Computed values

formula & symmetry & system & functional & remark & V/N [Å^3/atom] \\
\hline
orthorhombic PtAgCuAl & Pmmm & uniaxially strained by +0.5% along [010] & EAM (force field) & doubtful: it relaxed to a cell whose proportions differ from the given one's by over 8% & 14.6 \\